CoNi$_3$Se$_6$ (space group R3, rhombohedral); r2SCAN meta-GGA; Co–Se nearest-neighbor distance 2.37 angstrom; Ni–Se nearest-neighbor distance 2.39 angstrom
Fe-1212 (FeCu$_2$YSr$_2$O$_7$) (space group Ima2, orthorhombic); r2SCAN+U; Fe–O nearest-neighbor distance 1.87 angstrom; Cu–O nearest-neighbor distance 1.93 angstrom; Y–O nearest-neighbor distance 2.35 angstrom; Sr–O nearest-neighbor distance 2.47 angstrom
Sn$_2$Au$_2$Pd$_3$ (space group C2/m, monoclinic); r2SCAN meta-GGA; Pd–Sn nearest-neighbor distance 2.71 angstrom; minimum Au–Au interatomic distance 2.87 angstrom
RbBeCmF$_6$ (space group P2$_1$/m, monoclinic); r2SCAN meta-GGA; Be–F nearest-neighbor distance 1.54 angstrom; Cm–F nearest-neighbor distance 2.35 angstrom; Rb–F nearest-neighbor distance 2.85 angstrom
Bi$_2$InNaCs$_2$ (space group Ibam, orthorhombic); r2SCAN+rVV10; In–Bi nearest-neighbor distance 3.00 angstrom; Na–Bi nearest-neighbor distance 3.26 angstrom; Cs–Bi nearest-neighbor distance 3.86 angstrom
FeBiBa$_2$O$_6$ (space group Fm-3m, cubic); r2SCAN+U; Fe–O nearest-neighbor distance 2.02 angstrom; Bi–O nearest-neighbor distance 2.11 angstrom; Ba–O nearest-neighbor distance 2.92 angstrom
Cs$_2$SiSe$_3$ (space group C2/m, monoclinic); r2SCAN+rVV10; Si–Se nearest-neighbor distance 2.22 angstrom; Cs–Se nearest-neighbor distance 3.53 angstrom
KTaSiO5 (space group C2/c); r2SCAN meta-GGA; Si–O nearest-neighbor distance 1.64 angstrom; Ta–O nearest-neighbor distance 1.93 angstrom; K–O nearest-neighbor distance 2.46 angstrom
PaLiK$_2$S$_4$ (space group P2/m, monoclinic); r2SCAN+rVV10; Pa–S nearest-neighbor distance 2.55 angstrom; Li–S nearest-neighbor distance 2.67 angstrom; K–S nearest-neighbor distance 3.11 angstrom
epsilon-gallium telluride; r2SCAN+rVV10; minimum Ga–Ga interatomic distance 2.43 angstrom; Ga–Te nearest-neighbor distance 2.67 angstrom
IrLiCs$_2$Br$_6$ (space group P-3m1, trigonal); r2SCAN+rVV10; Ir–Br nearest-neighbor distance 2.51 angstrom; Li–Br nearest-neighbor distance 2.67 angstrom; Cs–Br nearest-neighbor distance 3.73 angstrom
AuAg$_3$Mg (space group Cmcm, orthorhombic); r2SCAN meta-GGA; minimum Ag–Ag interatomic distance 2.86 angstrom; Mg–Au nearest-neighbor distance 2.86 angstrom
Ir$_3$RuNi$_3$ (space group P6$_3$/m, hexagonal); r2SCAN meta-GGA; Ni–Ir nearest-neighbor distance 2.53 angstrom; Ru–Ir nearest-neighbor distance 2.61 angstrom
Sc$_2$Sr$_2$Ge$_2$O (space group I4/mmm, tetragonal); r2SCAN meta-GGA; Sc–O nearest-neighbor distance 2.20 angstrom; Sr–O nearest-neighbor distance 2.79 angstrom; Sc–Ge nearest-neighbor distance 2.92 angstrom
Cu$_3$PTe$_4$ (space group Pmn2$_1$, orthorhombic); r2SCAN+rVV10; Cu–Te nearest-neighbor distance 2.51 angstrom; P–Te nearest-neighbor distance 2.51 angstrom
InGeF$_5$ (space group Immm, orthorhombic); r2SCAN meta-GGA; In–F nearest-neighbor distance 2.05 angstrom; Ge–F nearest-neighbor distance 2.07 angstrom
Zr20Sn13 (space group P2/m); r2SCAN meta-GGA; Zr–Sn nearest-neighbor distance 2.80 angstrom; minimum Zr–Zr interatomic distance 2.93 angstrom
SnLi$_2$Rb$_2$O$_4$ (space group C2/m, monoclinic); r2SCAN meta-GGA; Li–O nearest-neighbor distance 1.89 angstrom; Sn–O nearest-neighbor distance 2.07 angstrom; Rb–O nearest-neighbor distance 2.94 angstrom
In$_2$Ru$_3$Nb$_2$ (space group R-3m, rhombohedral); r2SCAN meta-GGA; Nb–Ru nearest-neighbor distance 2.55 angstrom; Ru–In nearest-neighbor distance 2.81 angstrom
TbCeK$_2$Te$_4$ (space group P2/m, monoclinic); r2SCAN+rVV10; Tb–Te nearest-neighbor distance 3.11 angstrom; Ce–Te nearest-neighbor distance 3.19 angstrom; K–Te nearest-neighbor distance 3.46 angstrom
RbSeH·H$_2$O (space group Cmc2$_1$, orthorhombic); r2SCAN+rVV10; O–H nearest-neighbor distance 0.99 angstrom; H–Se nearest-neighbor distance 1.47 angstrom; Rb–O nearest-neighbor distance 3.04 angstrom
ZrMg$_7$ (space group P-6m2, hexagonal); r2SCAN meta-GGA; Mg–Zr nearest-neighbor distance 3.12 angstrom; minimum Mg–Mg interatomic distance 3.14 angstrom
CsRbSiTeS2 (space group C2/m); r2SCAN+rVV10; Si–S nearest-neighbor distance 2.07 angstrom; Si–Te nearest-neighbor distance 2.46 angstrom; Rb–S nearest-neighbor distance 3.34 angstrom; Cs–S nearest-neighbor distance 3.52 angstrom
NaCrW2O8 (space group P2/c); r2SCAN+U; W–O nearest-neighbor distance 1.72 angstrom; Cr–O nearest-neighbor distance 1.96 angstrom; Na–O nearest-neighbor distance 2.33 angstrom